| compound | space group | case | method | result |
|---|---|---|---|---|
| MoNi7 | Fm-3m | neutral Vac_{Mo} defect, Ni-rich environment, 32 atoms per supercell | r²SCAN+rVV10 | defect formation energy 0.97 eV |
| Ca3Mg2In2 | Immm | - | BLYP | bulk modulus 29 GPa |
| Ta2CoSi2 | Immm | - | PET-OMat-S (machine-learned potential) | shear modulus (Hill average) 131.5 GPa; Young's modulus (Hill average) 329.1 GPa; Poisson's ratio (Hill average) 0.251; longitudinal speed of sound in a polycrystal 5.933 km/s; transverse speed of sound in a polycrystal 3.421 km/s; elastic Debye temperature 468.2 K |
| NbW6Mo | P4/mmm | Ta_{Nb} defect, 1/4 substitution | r²SCAN+SOC | density of states within about 0.4 eV of the Fermi level 0.377 states/eV per atom |